DFT results

formula; system; theory; remark; C_Q(¹⁷O) [MHz]
underdense amorphous InGaZnO4 of density 5.53 g/cm³; O atom (bonded to 2 In and 1 Ga at 1.84 to 2.15 Å), non-defective cell, melt-quench realization 6; r2SCAN with semicore states; "such values missed their lab check; a learned potential made the glass"; 4.95
amorphous In-Ga-Zn oxide (In:Ga:Zn = 1:1:2); O atom (bonded to 1 Ga and 3 Zn at 1.83 to 2.00 Å), defect-free, quenched sample 3; LAK on r2SCAN geometries; "such values missed their lab check; a learned potential made the glass"; 3.15
amorphous InGaZnO_x (In/Ga/Zn molar ratio 2/1/1); "O atom (bonded to 2 In and 2 Ga; 3.54 Å from the defect) at interstitial H (charge -1; as a hydroxyl; nearest metals Ga at 2.4 Å, Zn at 2.5 Å, In at 2.6 Å, Zn at 2.7 Å and Ga at 3.1 Å)"; HSE06 on r2SCAN geometries; "such values missed their lab check; a learned potential made the glass; metals trap two of the electrons, and in HSE06 such forms are almost never as stable as charge +1; includes a lasting rearrangement of the glass"; 2.14